tetragonal InSbSe₂ in P4/mmm | HSE06 | volume 26 Å³/atom
tetragonal Bi₅Cu₄U₂ in I4/mmm | PET-OMat-S (machine-learned potential) (remark: not the ground state) | formation energy 0.1 eV/atom